Calculated properties

r2SCAN+rVV10 gives the reaction MeOH → OMe* + H* (dissociative adsorption) on bare m-WO3(001) (1.08 nm² cell) a product-state bond length of the newly formed H–O bond of 0.96 Å and a product-state bond length of the newly formed O–W bond of 1.90 Å.